Simulation summary

We ran isotropic Eliashberg theory in PBEsol on TiAl3-type Pd3Tl and found that its superconducting transition temperature from isotropic Eliashberg theory is 0.0 K.